Simulation summary

trigonal PtNiSb2 (P-3m1)
functional: HSE06 hybrid DFT
volume: 18.7 Å³ per atom

tetragonal Al2LaMg (P4/mmm)
functional: optPBE-vdW
density of states within about 0.2 eV of the Fermi level: 0.452 states/eV per atom
shear modulus (Hill average): 38.36 GPa
Young's modulus (Hill average): 91.99 GPa
elastic constant C11: 92.50 GPa
elastic constant C12: 18.25 GPa
elastic constant C13: 34.84 GPa

tetragonal Zn2HgMgSe4 (I-42m)
functional: B1WC
calculated band gap: 1.81 eV

RbP3 (I4/mcm)
functional: PET-OMat-S+D3(BJ) (machine-learned potential)
volume: 31.6 Å³ per atom

trigonal Y2SSeH2 (P-3m1)
functional: MACE-MPA-0+D3(BJ) (machine-learned potential)
formation energy: -1.64 eV per atom

orthorhombic GeTiO4 (Cmmm)
functional: RPA@r²SCAN
formation energy: -2.52 eV per atom

monoclinic TiPbAg2S2Se2 (C2), lattice parameters set to Ag2PbSnS2Se2 values
functional: PET-MAD-S 1.6 (machine-learned potential)
remark: without LO-TO splitting
highest zone-center phonon: 375 cm⁻¹

tetragonal In2Ba3O5Se (P4/mmm)
functional: DFT-LDA
formation energy: -2.32 eV per atom

orthorhombic VWSiGe3 (Amm2)
functional: DFT (PBEsol)
phonon-limited resistivity at 300 K: 16.4 μΩ cm

tetragonal Zn2CdMgSe4 (P-42m)
functional: DFT (PBEsol)
remark: doubtful
mean electronic relative permittivity: 6.743
mean lattice thermal conductivity at 300 K: 7.064 W/(m K)
lattice thermal conductivity across the c axis at 300 K: 7.069 W/(m K)
lattice thermal conductivity along the c axis at 300 K: 7.054 W/(m K)
mean lattice thermal conductivity at 300 K with a single isotope of each element: 7.273 W/(m K)
long-wavelength refractive index (mean over directions): 2.597

hexagonal Ni6NbSi (P-6m2), lattice parameters set to NbNi6Ga values
functional: DFT-LDA
calculated band gap: 0.00 eV

BaCaBeSb2 (Cmc21), at 1.5 GPa
functional: PET-MAD-S 1.6+D3(BJ) (machine-learned potential)
volume: 28.4 Å³ per atom